formula & space group & theory & alloy formation enthalpy from the Ibam parent compounds BeCl2 and BeBr2 [meV atom⁻¹] \\
\hline
ordered BeBr1.5Cl0.5 & Cm & PBEsol+D3 & 2.890 \\